Calculated properties

We ran SCAN on elemental tantalum (Im3̄m, No. 229) and found that its near-Fermi-level density of states (DOS, window half-width ≈ 0.4 eV) is 1.242 states/eV per atom.